{"compound": "trigonal InGaAsSb", "space_group": "P3m1, #156", "system": "(112̄0) facet, thickness t = 8.5 Å", "method": "PET-OMat-S (machine-learned potential)", "surface energy σ [J/m2]": 0.24}
{"compound": "Cu2Sb-type MnAlGe", "system": "(100) facet, thickness t = 7.7 Å", "method": "DFT-PBEsol", "surface energy σ [J/m2]": 1.68}